First-principles data

crystal & space group & case & theory & remark & result \\
\hline
barium magnesium bismuth fluoride BaMgBiF & #129 & (100) slab, 9.3 Å thick layer & HSE06 & - & IP 3.43 eV \\
radium cadmium phosphide RaCd2P2 & #164 & - & r2SCAN & - & lattice constant a 4.453 Å; cell length c 7.802 Å \\
Ca4SnGeTe6 & C2/m & - & PBEsol & doubtful: the cell and its end members may not have kept one structure & mixing energy relative to Ca2SnTe3 and Ca2GeTe3 in the Immm structure 0.351 meV/atom \\
copper indium hafnium selenide CuInHfSe4 & #74 & neutral In vacancy (V_In), 28-atom supercell & PBEsol & - & calculated E_LUMO − E_HOMO 0.000 eV; calculated max. energy gap near EF 0.307 eV \\